DFT results

2H-aluminum nitride, Ga_Al-Li_Al associate, charge -2, atom: Li with 4 N at 2.01 to 2.06 Å, part of the defect / PBEsol ΔSCF on r2SCAN geometries (remark: such values missed their lab check, which had only other elements) / Li 1s BE shift referenced to the lithium-on-aluminum defect with charge -2 -0.02 eV